Computed values

[DFT-PBE] tetragonal SrPdCdGa2(100) [P4/nmm, no. 129], 8.8 Å thick film (remark: doubtful): DOS within ~0.2 eV of EF = 0.450 states/eV per atom
[DFT-r2SCAN] B20 MnSi [P213]: DOS within ~0.2 eV of EF = 0.453 states/eV per atom, spin polarization near EF = 4.25 %, largest atomic spin magnetic moment = 2.085 μB [measured: ordered moment = 0.4 μB (cubic B20, for Mn, helimagnetic ordered state)]
[DFT-PBE] orthorhombic Ru3Ir(100) [Imm2, no. 44], 8.1 Å thick film: DOS within ~0.2 eV of EF = 1.488 states/eV per atom
[DFT-PBEsol] fcc Ni(001), 6.9 Å thick film: DOS within ~0.2 eV of EF = 1.807 states/eV per atom, spin polarization near EF = -81.72 %, largest atomic spin magnetic moment = 0.708 μB
[DFT (LDA)] TiIrSi2 [P21/m]: DOS within ~0.2 eV of EF = 0.546 states/eV per atom
[DFT-PBEsol] β-WP2(010), 16.8 Å thick film: DOS within ~0.2 eV of EF = 0.332 states/eV per atom
[DFT-PBEsol] rhombohedral Ir4Cd(10-11) [R-3m, no. 166], 4.7 Å thick film: DOS within ~0.2 eV of EF = 1.249 states/eV per atom
[DFT-PBE] orthorhombic ordered W0.8Mo0.2(010) [Fmmm, no. 69], 9.0 Å thick film (remark: doubtful): DOS within ~0.2 eV of EF = 0.814 states/eV per atom
[DFT-PBE] rock-salt TiC(001) [Fm-3m, no. 225], 4.3 Å thick film: DOS within ~0.2 eV of EF = 0.208 states/eV per atom
[PBE+D3] cubic LiZn(110) [Pm-3m, no. 221], 10.7 Å thick film: DOS within ~0.2 eV of EF = 0.372 states/eV per atom
[WC] 2H-TaS2 [P63/mmc, no. 194], atomically thin sheet, 2 monolayers: DOS within ~0.2 eV of EF = 0.726 states/eV per atom
[DFT-PBEsol] rhombohedral GaBSb2(11-20) [R3m, no. 160], 6.0 Å thick film (remark: doubtful): DOS within ~0.2 eV of EF = 0.120 states/eV per atom